Computed values

## tetragonal InKTe$_2$ in I4/mcm
r2SCAN+rVV10 results
density: 5.01 g/cm3
ΔE vs. competing phases: -93 meV per atom
E$_{coh}$ per atom: 3.03 eV per atom

## monoclinic Ca$_3$As$_2$O$_6$ in P2$_1$/c
r2SCAN results
density: 3.54 g/cm3
ΔE vs. competing phases: -9 meV per atom
E$_{coh}$ per atom: 5.10 eV per atom

## orthorhombic Al$_4$La$_2$Sr$_6$O$_{15}$ in Cmc2$_1$
r2SCAN results
density: 5.01 g/cm3
ΔE vs. competing phases: 32 meV per atom
E$_{coh}$ per atom: 6.09 eV per atom

## tetragonal Ba$_3$O$_2$ in P4/nmm
rev-vdW-DF2 results
density: 5.47 g/cm3
ΔE vs. competing phases: 59 meV per atom
DOS(E$_F$): 0.43 per eV per atom

## GaGeO2N in C2/m
r2SCAN results
density: 6.02 g/cm3
ΔE vs. competing phases: 82 meV per atom

## tetragonal RhMnO$_4$ in I4$_1$md
r2SCAN+U results
density: 6.23 g/cm3
DOS(E$_F$): 0.116 per eV per atom

## orthorhombic AlYSi$_2$ in Cmcm
r2SCAN+rVV10 results
density: 3.92 g/cm3
E$_{coh}$ per atom: 4.85 eV per atom
DOS(E$_F$): 0.451 per eV per atom

## rhombohedral ScCdCuTl$_2$Te$_4$ in R3m
r2SCAN results
density: 6.72 g/cm3
ΔE vs. competing phases: 36 meV per atom
E$_{coh}$ per atom: 3.12 eV per atom

## tetragonal Mn$_{10}$LiAs$_4$Te$_4$ in P$\bar{4}$2m
r2SCAN results
density: 5.03 g/cm3
ΔE vs. competing phases: 41 meV per atom
E$_{coh}$ per atom: 3.37 eV per atom

## rhombohedral Ta$_2$Ti$_6$CN$_7$ in R$\bar{3}$m
r2SCAN results
density: 7.99 g/cm3
ΔE vs. competing phases: 44 meV per atom
E$_{coh}$ per atom: 6.99 eV per atom
DOS(E$_F$): 0.39 per eV per atom

## tetragonal Ga$_2$GeAs in P$\bar{4}$m2
r2SCAN results
density: 5.19 g/cm3
ΔE vs. competing phases: 90 meV per atom
E$_{coh}$ per atom: 3.24 eV per atom
DOS(E$_F$): 0.26 per eV per atom

## CuCdBe2AlTe5 in No. 1
r2SCAN+rVV10 results
density: 5.41 g/cm3
ΔE vs. competing phases: 24 meV per atom
E$_{coh}$ per atom: 3.37 eV per atom

## hexagonal Cd$_3$Pt$_2$Na in P6/mmm
r2SCAN results
density: 9.66 g/cm3
E$_{coh}$ per atom: 2.88 eV per atom
DOS(E$_F$): 0.289 per eV per atom

## orthorhombic IrYS$_3$ in Pnma
r2SCAN results
density: 6.77 g/cm3
E$_{coh}$ per atom: 5.36 eV per atom

## orthorhombic InS in Pnma
r2SCAN+rVV10 results
density: 4.70 g/cm3
ΔE vs. competing phases: 15 meV per atom
E$_{coh}$ per atom: 3.54 eV per atom
observed: InS (orthorhombic, Pnnm): density 5.2 g/cm³ (298 K)

## orthorhombic Bi$_2$CaO$_4$ in Pbam
r2SCAN+rVV10 results
density: 6.73 g/cm3
ΔE vs. competing phases: 47 meV per atom
E$_{coh}$ per atom: 4.55 eV per atom

## cubic Cu$_7$LaO$_{12}$ in Im$\bar{3}$
r2SCAN+U results
density: 6.62 g/cm3
ΔE vs. competing phases: 83 meV per atom

## orthorhombic Li$_2$SiO$_3$ in Cmc2$_1$
r2SCAN results
density: 2.55 g/cm3
ΔE vs. competing phases: -42 meV per atom
E$_{coh}$ per atom: 5.46 eV per atom
observed: density 2.52 g/cm³ (298 K)

## tetragonal NiCoSi$_4$ in P4/mmm
PBEsol results
density: 5.03 g/cm3
ΔE vs. competing phases: -22 meV per atom
DOS(E$_F$): 0.18 per eV per atom

## hexagonal WTaN$_2$ in P$\bar{6}$m2
r2SCAN results
density: 15.58 g/cm3
ΔE vs. competing phases: 209 meV per atom
E$_{coh}$ per atom: 7.10 eV per atom
DOS(E$_F$): 0.41 per eV per atom

## tetragonal ordered BeSe$_{0.5}$S$_{0.5}$ in P$\bar{4}$2c
r2SCAN results
density: 3.39 g/cm3
ΔE vs. competing phases: 13 meV per atom
E$_{coh}$ per atom: 4.33 eV per atom

## cubic Tc$_4$Mo$_3$Ta in Im$\bar{3}$m
PBEsol results
density: 11.94 g/cm3
ΔE vs. competing phases: 84 meV per atom
DOS(E$_F$): 0.94 per eV per atom

## orthorhombic AlZnON in Pna2$_1$
r2SCAN results
density: 4.59 g/cm3
ΔE vs. competing phases: -11 meV per atom
E$_{coh}$ per atom: 4.87 eV per atom

## chalcopyrite AlCuS$_2$
r2SCAN results
density: 3.49 g/cm3
ΔE vs. competing phases: -63 meV per atom
observed: density 3.45 g/cm³

## monoclinic CuCsPTeSe$_2$ in P2$_1$/c
r2SCAN results
density: 4.44 g/cm3
ΔE vs. competing phases: 14 meV per atom
E$_{coh}$ per atom: 3.12 eV per atom

## tetragonal PtZn$_4$O$_5$ in P4$_2$/mmc
r2SCAN results
density: 7.40 g/cm3
ΔE vs. competing phases: 45 meV per atom
E$_{coh}$ per atom: 3.95 eV per atom
DOS(E$_F$): 0.07 per eV per atom

## In2GaAlTe4 in P3m1
r2SCAN results
density: 5.00 g/cm3
ΔE vs. competing phases: 25 meV per atom

## trigonal SrTl$_2$Sb$_4$Si$_4$O$_{20}$ in P$\bar{3}$1m
r2SCAN+rVV10 results
density: 4.96 g/cm3
ΔE vs. competing phases: 29 meV per atom
E$_{coh}$ per atom: 5.28 eV per atom

## orthorhombic HgAg$_2$AsP in Cmc2$_1$
r2SCAN results
density: 7.37 g/cm3
ΔE vs. competing phases: 58 meV per atom
E$_{coh}$ per atom: 2.45 eV per atom

## trigonal Mo$_3$WAs$_8$Te$_8$ in P3m1
r2SCAN+rVV10 results
density: 6.70 g/cm3
ΔE vs. competing phases: 17 meV per atom
E$_{coh}$ per atom: 3.67 eV per atom

## rhombohedral IrLu$_6$O$_{12}$ in R$\bar{3}$
r2SCAN results
density: 9.85 g/cm3
ΔE vs. competing phases: -32 meV per atom
E$_{coh}$ per atom: 6.77 eV per atom

## K6CdTl6Pb6 in R-3
r2SCAN results
density: 6.78 g/cm3
E$_{coh}$ per atom: 2.10 eV per atom